Computed values

At the r2SCAN level, InGa5P3As3 [No. 156] (on the lattice of InGa5P3Sb3) (remark: without LO-TO splitting) shows an ω_max(Γ) of 324 cm-1.